{"compound": "Si(100)-(2×1), with one Cl on each dimer atom", "system": "etch step Cl(g) → Cl (on the site's own Si), with the surface's Ge-Si (the named bond) parted (the first reaction of Cl• near the Si-Ge back bond of (*Ge)(*Si)SiCl2; once the site has reacted with 1 Cl2; Ge in place of one of the site's Si neighbours), 1.18 nm² cell", "method": "r2SCAN+rVV10", "remark": "not checked against measurements; includes the strain of a crowded layer; without the halogen atom's spin-orbit coupling", "adsorption energy before reaction (negative if bound) [eV]": -0.44}